Computed values

According to DFT (PBE), Ni3ZnN (space group Pm-3m) has a density of 7.932 g/cm³, a mean distance to the nearest neighbour of 2.040 Å, a lattice constant a of 3.768 Å and a mean distance from the Ni site to its 2 nearest neighbours of 1.884 Å. Measurements on Ni3ZnN (Pm-3m) find a = 3.756 Å (cubic anti-perovskite).

According to DFT-LDA, Pb3Sn2Se4Te (space group I4mm, #107) has a density of 7.735 g/cm³, a mean distance to the nearest neighbour of 2.971 Å, a lattice constant a of 4.298 Å, a lattice constant c of 30.27 Å and a mean distance from the Pb site to its 6 nearest neighbours of 3.048 Å.